Computed values

formula; symmetry; functional; result
C10H7Br3N2O; P-1; r²SCAN+rVV10; "mean C Bader volume 9.1 Å3; mean H Bader volume 5.9 Å3; mean O Bader volume 16.1 Å3; mean N Bader volume 12.8 Å3; mean Br Bader volume 35.9 Å3"
hexagonal VSe; No. 194; r²SCAN; "mean V Bader volume 11.6 Å3; mean Se Bader volume 25.2 Å3"
cubic ScCoCuAl; No. 216; r²SCAN; "mean Sc Bader volume 10.1 Å3; mean Co Bader volume 18.5 Å3; mean Cu Bader volume 17.9 Å3; mean Al Bader volume 10.8 Å3"
hexagonal K3Mo2Br9; No. 176; r²SCAN+U+rVV10; "mean K Bader volume 23.3 Å3; mean Mo Bader volume 15.0 Å3; mean Br Bader volume 37.5 Å3"
AgV(SO4)2; R-3; r²SCAN+U; "mean Ag Bader volume 19.7 Å3; mean V Bader volume 7.9 Å3; mean S Bader volume 3.4 Å3; mean O Bader volume 13.4 Å3"
monoclinic ZnGa4Al2; No. 11; r²SCAN; "mean Zn Bader volume 16.5 Å3; mean Ga Bader volume 19.6 Å3; mean Al Bader volume 14.0 Å3"
monoclinic LiBa2GaS4; No. 11; r²SCAN+rVV10; "mean Li Bader volume 3.6 Å3; mean Ba Bader volume 26.4 Å3; mean Ga Bader volume 12.1 Å3; mean S Bader volume 32.3 Å3"
monoclinic C16H13NO3; No. 4; r²SCAN+rVV10; "mean C Bader volume 9.7 Å3; mean H Bader volume 5.8 Å3; mean O Bader volume 16.8 Å3; mean N Bader volume 13.3 Å3"